[PBEsol ΔSCF on r²SCAN+rVV10 geometries] amorphous SiO2 with 4.1 OH groups/nm², C atom (in C8H20HfO4; bonded to 3 H and C; C-C 1.51 Å) of reacted Hf(OEt)4 (split into C6H15HfO3 (on O) and C2H5O (on Si)), coverage 0.34 × 10¹⁴ cm⁻² (remark: its lab check passed, but had no case like this; one small patch, and a learned potential made the glass; the surface is metastable, as it has a lower form; other products may be lower): C 1s binding energy (referenced to the vacuum level of the adsorbate-free surface, calibrated to one measured line) = 290.71 eV